Calculated properties

In3GaAl2As2Sb4 [P1] / hybrid DFT (HSE06) (remark: doubtful: it includes the strain energy of another functional's geometry) / energy of mixing from Ga2AlAsSb2 and In2AlAsSb2 in the Cm structure 0.391 meV/atom